| compound | symmetry | system | theory | remark | result |
|---|---|---|---|---|---|
| YCuIn intermetallic | P31m, no. 157 | gold atom occupying a copper lattice site (next to 3 In and 6 Y), site fraction 1/9 | r²SCAN+rVV10 | - | substitution energy -1.21 eV |
| Rh7Co intermetallic | Fm-3m, no. 225 | neutral cobalt vacancy defect, simulation box of 32 atoms | HSE | not the ground state | DOS near E_F (about ±0.4 eV) 0.799 states/eV per atom; spin polarisation in the vicinity of the Fermi level -7.95 %; maximum spin magnetic moment on a single atom 2.572 Bohr magnetons |
| PbC4O4 | I4_1/amd, no. 141 | neutral carbon vacancy defect (3-fold site), simulation box of 36 atoms | DFT-LDA | - | net spin magnetic moment per cell 2 Bohr magnetons; maximum spin magnetic moment on a single atom 1.294 Bohr magnetons |
| CdZnIn4O8 | C2/m | - | r²SCAN | - | lattice parameter a 11.01 Å; b-axis length 6.446 Å; cell length c 6.335 Å |
| Cr8N (chromium nitride) | P4_2/mnm, no. 136 | (100) facet, t_film = 4.1 Å | PBEsol+DMFT | - | largest local d moment surviving at long times in the paramagnet 1.048 Bohr magnetons; maximum instantaneous local moment of a d shell 2.422 Bohr magnetons; QP mass enhancement 1.728 |
| In2B2PAs3 | Cm, no. 8 | (010) facet, t_film = 5.6 Å | HSE | - | VBM depth below vacuum 5.23 eV |
| Ti2AgAl3 | R-3m | - | PBEsol+DMFT | - | largest local d moment surviving at long times in the paramagnet 0.412 Bohr magnetons; maximum instantaneous local moment of a d shell 1.698 Bohr magnetons |
| SrCaTi2F12 | R-3m | - | PET-MAD-S 1.6 (machine-learned potential) | - | V/N 12.4 Å³ per atom |
| CaLaPd4Ge2 (calcium lanthanum palladium germanide) | P-6m2, no. 187 | - | r²SCAN | - | formation enthalpy -0.76 eV atom⁻¹ |
| NaCd4P3 (sodium cadmium phosphide) | R-3m, no. 166 | (11-20) facet, t_film = 4.3 Å | HSE | - | VBM depth below vacuum 3.86 eV |
| YMn6Ge6 | P6/mmm | (10-11) surface, 3.9 Å film | GGA-PBEsol | - | DOS near E_F (about ±0.2 eV) 0.837 states/eV per atom; spin polarisation in the vicinity of the Fermi level 23.18 %; maximum spin magnetic moment on a single atom 2.729 Bohr magnetons |
| Zr6MoRh | I4/mmm | (100) surface, 7.0 Å film | r²SCAN+D3(BJ)-ATM | - | vacuum work function 3.97 eV |